{"compound": "Zr₂Ti₂BiSb(100)", "space_group": "I4mm, #107", "system": "4.0 Å film", "method": "PBEsol", "E_surf [J/m^2]": 1.7}
{"compound": "FePt₂Ga", "space_group": "I4/mmm, #139", "system": "Ga_Fe×, 32-atom cell", "method": "PBEsol", "electronic DOS in a window of about ±0.4 eV centered on the Fermi energy [states/eV per atom]": 0.741, "spin polarization near E_F [%]": -67.09, "net spin magnetisation per cell [Bohr magnetons]": 22.78, "highest spin moment of any atom [Bohr magnetons]": 2.942}
{"compound": "Ga₃N₂P(100)", "space_group": "Imm2, #44", "system": "5.1 Å film", "method": "HSE06", "calculated band gap [eV]": 2.0}
{"compound": "1T-PtS₂", "system": "Fe_Pt, 11.1% Fe", "method": "LDA", "remark": "doubtful: the moment doesn't fit the electron count, so bands are partly filled on this k-mesh", "net spin magnetisation per cell [Bohr magnetons]": 1.44, "highest spin moment of any atom [Bohr magnetons]": 1.116}
{"compound": "Rh₂Pt₄In₃Sn₅", "space_group": "Pm, #6", "method": "r2SCAN", "ΔH_f [eV per atom]": -0.5}
{"compound": "NaBaAgSnSe₄(100)", "space_group": "I4̄, #82", "system": "3.7 Å film", "method": "N12-SX", "calculated band gap [eV]": 2.8}
{"compound": "ScAuGa", "space_group": "P6̄2m, #189", "method": "PET-OMat-S (machine-learned potential)", "C44 [GPa]": 62.67, "Hill-averaged Poisson ratio": 0.304}
{"compound": "Sr₂SnO₄", "space_group": "P4₂/ncm, #138", "system": "As_O (site 3 of 3), 1 in 16", "method": "r2SCAN", "unit cell dimension a [Å]": 5.846, "c-axis lattice parameter [Å]": 12.91, "average distance from the dopant atom to the nearest neighboring atom [Å]": 2.543, "relative variation of the volume per atom [%]": 5.290}
{"compound": "tetragonal scheelite BiVO₄", "space_group": "I4₁/a, #88", "system": "Re_V, 1 in 4", "method": "vdW-DF", "remark": "doubtful", "net spin magnetisation per cell [Bohr magnetons]": 0.408, "highest spin moment of any atom [Bohr magnetons]": 0.184}
{"compound": "L12 Pt₃Sn", "space_group": "Pm3̄m, #221", "system": "Pd_Sn, 1 in 8", "method": "LDA (VWN)", "electronic DOS in a window of about ±0.4 eV centered on the Fermi energy [states/eV per atom]": 0.630}
{"compound": "CdSnAsSb", "space_group": "I2₁2₁2₁, #24", "method": "r2SCAN", "unit cell dimension a [Å]": 6.317, "lattice constant b [Å]": 6.387, "c-axis lattice parameter [Å]": 12.52}
{"compound": "Ti₃TaN", "space_group": "Pm3̄m, #221", "system": "V_Ta×, 40-atom cell", "method": "r2SCAN", "average displacement of first-nearest-neighbor atoms away from the defect site [Å]": 0.048, "largest displacement of a host atom [Å]": 0.050}